{"formula": "ZrSnS2Se2", "sg": "C2/m", "case": "sheet, 3 layers", "xc": "r²SCAN+D3(BJ)", "ionization potential [eV]": 6.48}